Simulation summary

hexagonal LaAuGe (space group P63mc) / r2SCAN meta-GGA / ΔEf -0.98 eV atom⁻¹
tetragonal Hf2TaWN2 (space group P4mm) / revPBE / ΔEf -0.34 eV atom⁻¹
tetragonal Hf2Ni (space group I4/mcm) / DFT (PBEsol) / ΔEf -0.35 eV atom⁻¹
trigonal ScCuS2 (space group P3m1) / revPBE / ΔEf -1.24 eV atom⁻¹
cubic AgCuSn (space group F-43m) / r2SCAN meta-GGA / ΔEf 0.09 eV atom⁻¹
hexagonal W2MoN3 (space group P-6m2) / PET-MAD-S 1.6 (machine-learned potential) / ΔEf -0.28 eV atom⁻¹
Al3AsSb2 (space group P3m1) / LAK / ΔEf -0.31 eV atom⁻¹
B1 CdTe / DFT (PBEsol) / ΔEf -0.25 eV atom⁻¹; vs experiment: CdTe (zincblende, F-43m): formation enthalpy -22.1 kcal/mol, or -0.479 eV/atom
TiGe3 (space group I4/mmm) / rev-vdW-DF2 / ΔEf -0.11 eV atom⁻¹
AlIn2N2P (space group I-4m2) / r2SCAN meta-GGA / ΔEf -0.45 eV atom⁻¹
Sc2InN3 (space group P-3m1) / PET-OMat-S (machine-learned potential) / ΔEf -1.20 eV atom⁻¹
moissanite-6H (SiC) / DFT (PBE) / ΔEf -0.27 eV atom⁻¹; vs experiment: formation enthalpy -65.2 kJ/mol, or -0.338 eV/atom (6H, 298 K)
cubic CdHg3S4 (space group P-43m) / DFT (PBEsol) / ΔEf -0.28 eV atom⁻¹
AlBPSb (space group P3m1) / RPBE / ΔEf -0.08 eV atom⁻¹
orthorhombic Si2GeSn (space group Fmm2) / optB86b-vdW (remark: doubtful: it includes the strain energy of another functional's geometry) / ΔEf 0.20 eV atom⁻¹
tetragonal Ti2RuCu (space group P4mm) / DFT (PBE) (remark: doubtful: it includes the strain energy of another functional's geometry) / ΔEf -0.18 eV atom⁻¹
tetragonal W7Mo (space group P-4m2) / DFT (PBEsol) / ΔEf 0.09 eV atom⁻¹
Na7LiSe4 (space group P-43m) / DFT (PBEsol) / ΔEf -1.05 eV atom⁻¹
Sc2InAlN4 (space group R3m) / TPSS / ΔEf -1.21 eV atom⁻¹
hexagonal Hf3TiN4 (space group P-6m2) / PET-OMAD-S (machine-learned potential) / ΔEf -1.87 eV atom⁻¹
cubic Sr2ClF3 (space group Pn-3m) / vdW-DF-C09 / ΔEf -3.67 eV atom⁻¹
AlB2-type MoB2 / r²SCAN+SOC / ΔEf -0.27 eV atom⁻¹; vs experiment: formation enthalpy -0.332 eV/atom (hexagonal, 298 K)
cubic MgPb3S4 (space group Pm-3m) / LAK / ΔEf -0.83 eV atom⁻¹
cubic Laves phase LaRh2 / PET-OMat-S (machine-learned potential) / ΔEf -0.68 eV atom⁻¹